DFT results

CoFeZr<sub>4</sub> (space group #97), neutral Co on the Fe site, 24-atom cell, from the pure elements; DFT (PBEsol); energy of formation: -0.3 eV
rhombohedral cesium lead fluoride, neutral Pb-site vacancy, 30-atom cell, from the pure elements; r2SCAN meta-GGA (remark: doubtful); energy of formation: 4.4 eV
pentacopper silicide (Cu<sub>5</sub>Si) (space group #8), neutral Si on the Cu site (site 3 of 5), 36-atom cell, Cu-rich; DFT (PBEsol); energy of formation: 0.3 eV
La2Pt4Ga3Si (space group P-4m2), neutral Pt-on-Ga antisite (5-fold site), 30-atom cell, from the pure elements; r2SCAN meta-GGA; energy of formation: 1.0 eV
AlNTi (space group #119), neutral Ti-site vacancy, 30-atom cell, from the pure elements; DFT-LDA (remark: doubtful: it includes the strain energy of another functional's geometry); energy of formation: 2.5 eV
PbSr<sub>3</sub>Te<sub>4</sub> (space group #123), neutral Pb-site vacancy, 32-atom cell, from the pure elements; HSE06 hybrid DFT (remark: doubtful: it includes the strain energy of another functional's geometry); energy of formation: 2.9 eV
CoFeNi<sub>4</sub> (space group #25), neutral Co-site vacancy, 36-atom cell, from the pure elements; r2SCAN meta-GGA; energy of formation: 1.8 eV
AgAs<sub>4</sub>Ca<sub>2</sub>Pd<sub>3</sub> (space group #115), neutral As on the Ca site, 40-atom cell, from the pure elements; r2SCAN meta-GGA; energy of formation: 4.0 eV